Calculated properties

Q: What does HSE06-D3(BJ)//r2SCAN+rVV10 give for the reaction OH* + EtSH → SEt* + H2O (surface group's replacement) on hydroxylated hexagonal La2O3(0001) (10.0 OH nm⁻²) (1.20 nm² surface cell) (remark: not checked against measurements; a barrierless path may exist; a higher saddle may lie on the way; a lower path may exist; the product isn't quite the equation's; the saddle covers only a later part of the step)?
A: The activation barrier from an intermediate is 0.07 eV, the ETS − E(separated reactants) is -1.01 eV, the reverse activation energy from an intermediate is 0.07 eV and the overall energy barrier including desorption (largest rise from any state to a later one) is 0.60 eV.